1. ZrPtZn11 (C2/m): r2SCAN mean Bader charge (Zr) 1.49 e, mean Bader charge (Pt) -1.30 e, mean Bader charge (Zn) -0.02 e
2. Sr2SnSbS5 (Cmc21): r2SCAN+rVV10 mean Bader basin volume (Sr) 19.3 Å³, mean Bader basin volume (Sn) 18.9 Å³, mean Bader basin volume (Sb) 21.9 Å³, mean Bader basin volume (S) 29.4 Å³